formula	case	functional	remark	work function of the adsorbate-covered surface [eV]
uncovered (110) face of molybdenum	adsorbed product of the step Mo(CO)6 → Mo(CO)5* + CO*, adsorption density 0.89 nm⁻²	r2SCAN on r2SCAN+rVV10 geometries	the product may have lower forms	5.11
uncovered (0001) face of ruthenium	intact adsorbed AlCl3, adsorption density 0.99 nm⁻²	r2SCAN on r2SCAN+rVV10 geometries	at best metastable, as a reacted form is lower	5.59